Computed values

compound; case; functional; remark; result
hydroxylated HfO₂ (monoclinic) (001), 7.6 bridging OH/nm^2; reaction O-H* + AlMe2Cl → O-AlMeCl* + CH4 (first ligand exchange), A = 1.06 nm² per surface cell; transition-state theory on HSE06-D3(BJ)//r2SCAN+rVV10; r2SCAN+rVV10 missed its lab check on barriers; "log10 k_ads→TS (k in s⁻¹) at 100 °C 7.5; log10 k_ads→TS (k in s⁻¹) at 200 °C 8.6; log10 k_ads→TS (k in s⁻¹) at 300 °C 9.4; log10 k_ads→TS (k in s⁻¹) at 400 °C 9.9"
otherwise Br-saturated Si(001)(2×1); reaction SiH2Cl2(g) → SiH2Cl* + Cl* (dissociative adsorption) at the two atoms of one dimer (bare Si and bare Si), A = 2.36 nm² per surface cell; transition-state theory on HSE06-D3(BJ)//r2SCAN+rVV10 with a ωB97M-V cluster correction; r2SCAN+rVV10 missed its lab check on barriers; log10 k_ads→TS (k in s⁻¹) at 1000 °C 11.4
otherwise H-saturated Si(001)(2×1); "reaction Ge2H6(g) → GeH3* + GeH3* (dissociative adsorption; GeH3 goes to the Ga atom and GeH3 to the Si atom) at the two atoms of one dimer (bare Si and bare Ga), A = 2.36 nm² per surface cell"; transition-state theory on rev-vdW-DF2//r2SCAN+rVV10; r2SCAN+rVV10 missed its lab check on barriers; "log10 k_ads→TS (k in s⁻¹) at 800 °C 10.4; log10 k_ads→TS (k in s⁻¹) at 1000 °C 10.8"
α-cristobalite SiO₂(101) terminated by 4.9 non-geminal single silanol groups per nm²; "reaction O-SiH(NMe2)2* + H2O → O-SiH(NMe2)(OH)* + HNMe2 (co-reactant's ligand exchange; following O-H* + SiH(NMe2)3 → O-SiH(NMe2)2* + HNMe2; the grafted Si is bonded to one O of the surface), A = 1.63 nm² per surface cell"; transition-state theory on r2SCAN+rVV10; "this method missed its lab check on barriers; a higher saddle may lie on the way"; "log10 k_ads→TS (k in s⁻¹) at 300 °C 5.0; log10 k_ads→TS (k in s⁻¹) at 400 °C 6.0"
rebonded SB-stepped Si(001)-2×1 surface (otherwise bare); reaction CH3* + H* → CH4(g) (recombinative desorption) at the two atoms of the upper terrace's last dimer (Si-CH3 and Ge-H), A = 4.73 nm² per surface cell; transition-state theory on rev-vdW-DF2//r2SCAN+rVV10; "r2SCAN+rVV10 missed its lab check on barriers; a structure isn't fully relaxed; the steps were kept buckled, though a level form with spins is lower in some methods"; "log k (base 10, s⁻¹), 400 °C -3.1; log k (base 10, s⁻¹), 600 °C 0.7; log k (base 10, s⁻¹), 800 °C 3.1; log k (base 10, s⁻¹), 1000 °C 4.8"
hydroxylated ZrO₂ (monoclinic) (1̄11), 4.5 bridging OH/nm^2; reaction O-H* + BCl3 → O-BCl2* + HCl (first ligand exchange), A = 1.33 nm² per surface cell; transition-state theory on RPBE//r2SCAN+rVV10; r2SCAN+rVV10 missed its lab check on barriers; "log10 k_ads→TS (k in s⁻¹) at 100 °C -4.2; log10 k_ads→TS (k in s⁻¹) at 200 °C -0.7; log10 k_ads→TS (k in s⁻¹) at 300 °C 1.6; log10 k_ads→TS (k in s⁻¹) at 400 °C 3.2"
β-Si₃N₄(0001) with mixed NH₂ (6.0 per nm²) and NH (6.0 per nm²) termination; reaction N-H* + Hf(NMe2)4 → N-Hf(NMe2)3* + HNMe2 (first ligand exchange), A = 1.50 nm² per surface cell; transition-state theory on r2SCAN+rVV10; this method missed its lab check on barriers; "log10 k_ads→TS (k in s⁻¹) at 100 °C 3.9; log10 k_ads→TS (k in s⁻¹) at 200 °C 5.7; log10 k_ads→TS (k in s⁻¹) at 300 °C 6.9; log10 k_ads→TS (k in s⁻¹) at 400 °C 7.8"
clean bixbyite In₂O₃(111); ligand transfer O* + BF3 → O-BF2* + F*, which hands F to a top In atom (originally bonded to 5 O), surface area of 1.78 nm² per cell; transition-state theory on HSE06-D3(BJ)//r2SCAN+rVV10; "not checked against measurements; the ligand ends on another atom"; "log10 k_ads→TS (s⁻¹) at 150 °C, adsorbed state as reactant 7.3; log10 k_ads→TS (s⁻¹) at 250 °C, adsorbed state as reactant 8.5; log10 k_ads→TS (s⁻¹) at 350 °C, adsorbed state as reactant 9.4"
HfF4(100); ligand transfer F* + AlCl(CH3)2 → Cl* + AlF(CH3)2, which hands Cl to a top Hf atom (originally bonded to 6 F), 1.52 nm² cell; transition-state theory on HSE06-D3(BJ)//r2SCAN+rVV10; "r2SCAN+rVV10 missed its lab check on barriers; a higher saddle may lie on the way; a lower path may exist; the products lie above the transition state"; "log10 k_ads→TS (s⁻¹) at 150 °C, adsorbed state as reactant 9.0; log10 k_ads→TS (s⁻¹) at 250 °C, adsorbed state as reactant 9.7; log10 k_ads→TS (s⁻¹) at 350 °C, adsorbed state as reactant 10.1"
clean silicon (001) 2×1 surface under an equibiaxial in-plane strain of −1.5%; reaction Sn (adatom) + Si (top layer) → Sn (top layer) + Si (adatom) (an adatom's exchange into the top layer), A = 2.29 nm² per surface cell; transition-state theory on rev-vdW-DF2//r2SCAN+rVV10; "not checked against measurements; a bare dimer is flat rather than buckled in some state; a spin crossing wasn't calculated; its electronic state is in doubt"; "lg(k/s⁻¹), intermediate → TS, at 400 °C 5.1; lg(k/s⁻¹), intermediate → TS, at 600 °C 6.9; lg(k/s⁻¹), intermediate → TS, at 800 °C 8.0; lg(k/s⁻¹), intermediate → TS, at 1000 °C 8.8"
H-covered 2×2 GaP(001) surface; "reaction Mg(C5H5)2(g) + H* → MgC5H5* + C5H6(g) (exchange with a surface group; the molecule's C atom bonds to the surface group's H atom, and the rest of the molecule stays on the surface) at a surface P atom, 1 H atom per dimer, A_cell = 1.18 nm²"; transition-state theory on r2SCAN+rVV10; not checked against measurements; "log10 k_ads→TS (k in s⁻¹) at 400 °C 5.5; log10 k_ads→TS (k in s⁻¹) at 550 °C 6.9; log10 k_ads→TS (k in s⁻¹) at 700 °C 7.8"
clean NiO(100) slab; "etch step *OH + *OH → *O + H2O(g) (H2O forming from OH and a neighbouring OH; once the site has reacted with 2 HCl), surface area of 1.38 nm² per cell"; transition-state theory on HSE06-D3(BJ)//r2SCAN+rVV10; "not checked against measurements; no Hubbard U; the initial surface may have a lower form"; "base-10 logarithm of the rate constant over the barrier, in s⁻¹, at 25 °C -18.2; base-10 logarithm of the rate constant over the barrier, in s⁻¹, at 250 °C -4.7; base-10 logarithm of the rate constant over the barrier, in s⁻¹, at 600 °C 2.5"
W(110) with 0.9×10¹⁴ Cl/cm² on its terrace; etch step *WO2 + *Cl → WO2Cl(g) (the W is an adatom, and takes Cl from the terrace), surface area of 1.13 nm² per cell; transition-state theory on RPBE//r2SCAN+rVV10; "not checked against measurements; a higher saddle may lie on the way; the products lie above the transition state"; "base-10 logarithm of the rate constant over the barrier, in s⁻¹, at 25 °C -4.9; base-10 logarithm of the rate constant over the barrier, in s⁻¹, at 250 °C 2.7; base-10 logarithm of the rate constant over the barrier, in s⁻¹, at 600 °C 6.8"
clean Ge(001) 2×1; "reaction C (second layer) + Ge (top layer) → C (top layer) + Ge (second layer) (direct exchange between the top two layers; the two bonded atoms swap places directly, with no adatom or vacancy to help), A = 2.56 nm² per surface cell"; transition-state theory on RPBE//r2SCAN+rVV10; not checked against measurements; "log k (base 10, s⁻¹), 300 °C -3.0; log k (base 10, s⁻¹), 400 °C -0.6; log k (base 10, s⁻¹), 500 °C 1.2"
hydroxylated α-Al₂O₃(0001) surface (15.3 bridging OH nm⁻²); "reaction O-H* + O-AlMeCl* → (O)2AlCl* + CH4 (later ligand exchange; following O-H* + AlMe2Cl → O-AlMeCl* + CH4; the grafted Al is bonded to one O and two OH of the surface), A = 1.37 nm² per surface cell"; transition-state theory on RPBE//r2SCAN+rVV10; r2SCAN+rVV10 missed its lab check on barriers; "log k (base 10, s⁻¹), 100 °C 6.0; log k (base 10, s⁻¹), 200 °C 7.4; log k (base 10, s⁻¹), 300 °C 8.3; log k (base 10, s⁻¹), 400 °C 9.0"
bare (101̄0) face of hexagonal wurtzite ZnO; ligand transfer O* + Hacnac → O-H* + acnac* (acnac = 4-iminopent-2-en-2-olate), which hands acnac to a top Zn atom (originally bonded to 3 O), surface area of 1.34 nm² per cell; transition-state theory on ωB97M-V//r2SCAN+rVV10; not checked against measurements; "log10 k_ads→TS (s⁻¹) at 150 °C, adsorbed state as reactant 11.7; log10 k_ads→TS (s⁻¹) at 250 °C, adsorbed state as reactant 11.9; log10 k_ads→TS (s⁻¹) at 350 °C, adsorbed state as reactant 12.1"
Ge(100)-(2×1) surface with every surface dimer terminated by one Cl per atom; "etch step (*Ge)2GeCl2 → the surface without it + GeCl2(g) (GeCl2 leaving; once the site has reacted with 1 HCl), surface area of 1.28 nm² per cell"; transition-state theory on HSE06-D3(BJ)//r2SCAN+rVV10 with a ωB97M-V cluster correction; "r2SCAN+rVV10 missed its lab check on barriers; a lower path may exist; includes the strain of a crowded layer; the products lie above the transition state"; "base-10 logarithm of the rate constant over the barrier, in s⁻¹, at 25 °C -13.2; base-10 logarithm of the rate constant over the barrier, in s⁻¹, at 250 °C -1.3; base-10 logarithm of the rate constant over the barrier, in s⁻¹, at 600 °C 5.1"
hydroxylated rutile SnO₂(110) at terminal and bridging OH coverages of 4.7 and 4.7 per nm²; "reaction O-GaMe2* + H2O → O-GaMe(OH)* + CH4 (co-reactant's ligand exchange; following O-H* + GaMe3 → O-GaMe2* + CH4; the grafted Ga is bonded to one O and one OH of the surface), A = 1.29 nm² per surface cell"; transition-state theory on RPBE//r2SCAN+rVV10; "r2SCAN+rVV10 missed its lab check on barriers; sensitive to the slab's thickness"; "log10 k_ads→TS (k in s⁻¹) at 300 °C 2.9; log10 k_ads→TS (k in s⁻¹) at 400 °C 4.5"
otherwise H-covered Si0.75Ge0.25(001)-2×1; reaction Si2H6(g) → SiH3* + SiH3* (dissociative adsorption) at the two atoms of one dimer (bare Si and bare Si), 2.41 nm² cell; transition-state theory on HSE06-D3(BJ)//r2SCAN+rVV10 with a CCSD(T) cluster correction; "r2SCAN+rVV10 missed its lab check on barriers; one random arrangement of the alloy"; "log10 k_ads→TS (k in s⁻¹) at 800 °C 10.0; log10 k_ads→TS (k in s⁻¹) at 1000 °C 10.4"
step-and-terrace 4H-SiC(0001̄) surface, H-covered, with a step height of one bilayer; reaction H* + H* → H2(g) (recombinative desorption) at an atom of a step's edge and a top atom bonded to it (Si-H and C-H), A = 2.62 nm² per surface cell; transition-state theory on rev-vdW-DF2//r2SCAN+rVV10; r2SCAN+rVV10 missed its lab check on barriers; "log k (base 10, s⁻¹), 1100 °C 1.9; log k (base 10, s⁻¹), 1350 °C 3.7; log k (base 10, s⁻¹), 1600 °C 5.0"
(110) surface of NiAl with 1.1 terrace F per nm²; etch step *Ni + *F → NiF(g) (the Ni is an adatom, and takes F from the terrace), surface area of 0.92 nm² per cell; transition-state theory on rev-vdW-DF2//r2SCAN+rVV10; "not checked against measurements; another form of the site takes a further ligand with no barrier; its electronic state is in doubt; the products lie above the transition state"; "base-10 logarithm of the rate constant over the barrier, in s⁻¹, at 25 °C 9.7; base-10 logarithm of the rate constant over the barrier, in s⁻¹, at 250 °C 10.8; base-10 logarithm of the rate constant over the barrier, in s⁻¹, at 600 °C 11.4"
Nb(110) with 3.3×10¹⁴ F/cm² on its terrace; etch step *NbO + *F → NbOF(g) (the Nb is an adatom, and takes F from the terrace), surface area of 1.23 nm² per cell; transition-state theory on r2SCAN+rVV10; "not checked against measurements; the products lie above the transition state"; "base-10 logarithm of the rate constant over the barrier, in s⁻¹, at 25 °C 3.5; base-10 logarithm of the rate constant over the barrier, in s⁻¹, at 250 °C 7.7; base-10 logarithm of the rate constant over the barrier, in s⁻¹, at 600 °C 9.9"
clean (001)-oriented Si₀.₂₅Ge₀.₇₅ surface with a 2×1 surface unit cell; reaction AsH3(g) → AsH2* + H* (dissociative adsorption) at the two atoms of one dimer (bare Si and bare Si), A = 2.51 nm² per surface cell; transition-state theory on HSE06-D3(BJ)//r2SCAN+rVV10; "r2SCAN+rVV10 missed its lab check on barriers; one random arrangement of the alloy"; "log10 k_ads→TS (k in s⁻¹) at 300 °C 6.9; log10 k_ads→TS (k in s⁻¹) at 400 °C 7.8; log10 k_ads→TS (k in s⁻¹) at 500 °C 8.4"
H-covered InN(0001); reaction GaCH3(g) + H* → GaH(CH3)* (insertion in a surface bond) at a surface In atom, H on three top atoms in four, 1.30 nm² cell; transition-state theory on HSE06-D3(BJ)//r2SCAN+rVV10; not checked against measurements; "log10 k_ads→TS (k in s⁻¹) at 400 °C 5.4; log10 k_ads→TS (k in s⁻¹) at 550 °C 6.8; log10 k_ads→TS (k in s⁻¹) at 700 °C 7.7"
clean GaN(000-1)-2×2 with Ga adatoms; "reaction N2H4(g) → N2H3* + H* (dissociative adsorption; N2H3 goes to the Ga adatom and H to the N rest atom) at an adatom and the nearest rest atom (bare Ga and bare N), 1.05 nm² cell"; transition-state theory on r2SCAN+rVV10; this method missed its lab check on barriers; "log10 k_ads→TS (k in s⁻¹) at 700 °C 11.3; log10 k_ads→TS (k in s⁻¹) at 900 °C 11.6; log10 k_ads→TS (k in s⁻¹) at 1100 °C 11.8"
bare tetragonal SrTiO3(001), SrO-ended; "etch step *OH + *OH → *O + H2O(g) (H2O forming from OH and a neighbouring OH; once the site has reacted with 2 HF), 1.21 nm² cell"; transition-state theory on r2SCAN+rVV10; "not checked against measurements; the initial surface may have a lower form; the products lie above the transition state"; "base-10 logarithm of the rate constant over the barrier, in s⁻¹, at 25 °C -1.1; base-10 logarithm of the rate constant over the barrier, in s⁻¹, at 250 °C 5.6; base-10 logarithm of the rate constant over the barrier, in s⁻¹, at 600 °C 9.1"
AlN (101̄0) surface, NH₂:Al = 1:1 and H:N = 1:1 in the top layer, NH₂ on Al and H on N; "reaction N-H* + N-AlEt2* → (N)2AlEt* + C2H6 (later ligand exchange; following N-H* + AlEt3 → N-AlEt2* + C2H6; the grafted Al is bonded to one N and one NH2 of the surface), A = 0.93 nm² per surface cell"; transition-state theory on ωB97M-V//r2SCAN+rVV10; "r2SCAN+rVV10 missed its lab check on barriers; a higher saddle may lie on the way; a lower path may exist"; "log k (base 10, s⁻¹), 100 °C -6.6; log k (base 10, s⁻¹), 200 °C -2.5; log k (base 10, s⁻¹), 300 °C 0.2; log k (base 10, s⁻¹), 400 °C 2.0"
clean (111) surface of Rh; "reaction NMe2* + H* → HNMe2 (ligand's removal by adsorbed hydrogen; following HNMe2 → NMe2* + H*), A = 0.99 nm² per surface cell"; transition-state theory on RPBE//r2SCAN+rVV10; "not checked against measurements; a higher saddle may lie on the way; its electronic state is in doubt; r2SCAN+rVV10's magnetism here may be an artefact; the products lie above the transition state"; "log k (base 10, s⁻¹), 100 °C 2.3; log k (base 10, s⁻¹), 200 °C 4.8; log k (base 10, s⁻¹), 300 °C 6.5; log k (base 10, s⁻¹), 400 °C 7.6"